Computed values

[r2SCAN+D4] SbCl5·H2O (P1, no. 1): magnetic moment = 0.00 μB/atom
[r2SCAN+U] CdCrF6 (R-3, no. 148): magnetic moment = 0.25 μB/atom
[r2SCAN] LiOsWO6 (Cmmm, no. 65): magnetic moment = 0.00 μB/atom
[r2SCAN] Mn7O8(AsO4) (F-43m): magnetic moment = 1.50 μB/atom
[r2SCAN] nickel monoiodide (NiI) (P-3m1, no. 164) (remark: the magnetic order is undecided): magnetic moment = 0.00 μB/atom
[r2SCAN] CaCu3O4 (P4/mmm, no. 123): magnetic moment = 0.00 μB/atom
[LDA] Cr3Co2AsN (Fd-3m, no. 227) (remark: the magnetic order is undecided): magnetic moment = 0.00 μB/atom
[optB88-vdW] thorium nitride iodide (ThNI) (P4/nmm, no. 129): magnetic moment = 0.00 μB/atom